Computed values

DFT (PBEsol) run on TiNi2Si3 in I4/mmm (remark: without LO-TO splitting) finished: top zone-centre optical mode = 488 cm-1
r2SCAN meta-GGA run on Pd4NiCuSn2 intermetallic in Pmmm, neutral antisite Pd on the Sn sublattice (PdSn), 32-atom cell, from the pure elements finished: E_f = 0.8 eV
HSE06 hybrid DFT run on CoRh2S4 in Fd-3m finished: density of states within about 0.4 eV of the Fermi energy = 0.505 states/eV per atom
r2SCAN+D3(BJ) run on Ta2Pt3S2Se8 in P-1, substitutional Bi impurity at the Ta site (BiTa), 1 in 4 finished: lattice parameter a = 3.702 angstrom, lattice parameter b = 8.254 angstrom, c-axis lattice parameter = 11.59 angstrom, doped-site bond distance d_avg, averaged over the 6 nearest neighbours = 2.824 angstrom, relative variation of the volume per atom = 5.188 %
PET-OMAD-S (machine-learned potential) run on Ta4VMoC4 in P-1, Zr substituting for Ta (site 2 of 2), 1 in 12 finished: energy of substitution = 0.0 eV
LDA (VWN) run on hafnium zirconium titanium arsenide HfZrTi2As2 in Cmcm finished: density of states within about 0.4 eV of the Fermi energy = 0.608 states/eV per atom
r2SCAN meta-GGA run on LaPdAl11 intermetallic in P-1, neutral interstitial O atom (O_i), 26-atom cell, from the pure elements finished: E_f = -4.1 eV
DFT (PBEsol) run on In6GaP3Sb4 in Cm finished: calculated band gap Eg = 0.0 eV